Q: What does r2SCAN give for Y$_{2}$Zn$_{15}$Al$_{2}$ (0001) (space group R-3m, no. 166) (remark: on the YZn3 side of (0001), next to Y and Zn)?
A: The barrier to splitting gaseous N2 in r2SCAN is 0.95 eV, the barrier to splitting adsorbed N2 in r2SCAN is 1.41 eV, the transition-state energy for splitting N2 in r2SCAN is 0.949 eV and the energy of N2's fragments side by side in r2SCAN is -0.68 eV.

Q: What does r2SCAN give for Cu$_{4}$Al$_{3}$ (0 1 0) (space group Pm, no. 6) (remark: on the CuAl side of (010), next to Al)?
A: The barrier to splitting gaseous N2 in r2SCAN is 0.63 eV.

Task: estimate the r2SCAN result for Ho$_{2}$Nb$_{3}$Si$_{4}$ (1 0 0) (space group P2$_{1}$/c, no. 14) (remark: on (100), next to Ho, Nb and Si).
Answer: barrier to splitting gaseous N2 in r2SCAN 0.10 eV and energy of N2's fragments side by side in r2SCAN -2.46 eV

Task: estimate the r2SCAN result for the (001) surface of ReGa2 (space group Fddd) (remark: on (001), next to Ga and Re).
Answer: barrier to splitting gaseous N2 in r2SCAN 1.06 eV, barrier to splitting adsorbed N2 in r2SCAN 2.11 eV, transition-state energy for splitting N2 in r2SCAN 1.056 eV and energy of N2's fragments side by side in r2SCAN -0.91 eV

Task: estimate the r2SCAN result for the (0001) surface of CaRu6P4 (space group P-6m2) (remark: on the CaRu3P side of (0001), with the saddle 0.34 eV below the gas).
Answer: barrier to splitting gaseous N2 in r2SCAN 0.00 eV

Task: estimate the r2SCAN result for Mn$_{2}$ZnGa (1 1 1) (space group P4/mmm, no. 123) (remark: on (111), next to Ga, Mn and Zn).
Answer: barrier to splitting gaseous N2 in r2SCAN 1.89 eV and transition-state energy for splitting N2 in r2SCAN 1.892 eV

Q: What does r2SCAN give for the (001) surface of Os5ZnSi4 (space group P4/mmm) (remark: on the Os side of (001), with the saddle 0.15 eV below the gas)?
A: The barrier to splitting gaseous N2 in r2SCAN is 0.00 eV.

Task: estimate the r2SCAN result for the (130) surface of Hf3CuO (space group Cmcm) (remark: on (130), with the saddle 1.92 eV below the gas).
Answer: barrier to splitting gaseous N2 in r2SCAN 0.00 eV

Task: estimate the r2SCAN result for η-Hf$_{3}$N$_{2}$ (01-15) (remark: on (01−15), with the saddle 2.87 eV below the gas).
Answer: barrier to splitting gaseous N2 in r2SCAN 0.00 eV

Task: estimate the r2SCAN result for Ti$_{4}$VGe$_{3}$ (0001) (space group P-31m, no. 162) (remark: on (0001), with the saddle 0.99 eV below the gas).
Answer: barrier to splitting gaseous N2 in r2SCAN 0.00 eV

Task: estimate the r2SCAN result for CaFe$_{2}$P$_{2}$ (0 0 1) (space group I4/mmm, no. 139) (remark: on (001), next to Ca, Fe and P).
Answer: barrier to splitting gaseous N2 in r2SCAN 2.55 eV, barrier to splitting adsorbed N2 in r2SCAN 2.88 eV, transition-state energy for splitting N2 in r2SCAN 2.548 eV and energy of N2's fragments side by side in r2SCAN 1.61 eV